tetragonal MoSrO4 was studied in HSE06 (remark: the highest of several in any direction), where its long-wavelength LO phonon frequency ωLO equals 942 cm-1.
tetragonal TbPO4 was studied in r2SCAN+D4 (remark: the highest of several in any direction), where its long-wavelength LO phonon frequency ωLO equals 1189 cm-1.
kyawthuite (BiSbO4) was studied in revPBE (remark: the highest of several in any direction), where its long-wavelength LO phonon frequency ωLO equals 670 cm-1.
Within HSE06+D3, CrBr3 [R-3] (remark: D3 may have made this false; the highest of several in any direction) is found to have a long-wavelength LO phonon frequency ωLO of 328 cm-1.
wurtzite CdSe [P63mc] was studied in RPBE (remark: the highest of several in any direction), where its long-wavelength LO phonon frequency ωLO equals 183 cm-1. As measured, it has a zone-centre LO phonon of 218 cm⁻¹ (hexagonal, infrared lattice spectra).
Within RPBE, tetragonal BiOBr [P4/nmm] (remark: it relaxed far from the starting structure; the highest of several in any direction) is found to have a long-wavelength LO phonon frequency ωLO of 481 cm-1.
the lithium vanadium oxide LiV3O8 [P2_1/m] was studied in LDA (remark: the highest of several in any direction), where its long-wavelength LO phonon frequency ωLO equals 1055 cm-1.
Within r2SCANh, ErPO4 [I41/amd] (remark: the highest of several in any direction) is found to have a long-wavelength LO phonon frequency ωLO of 1211 cm-1.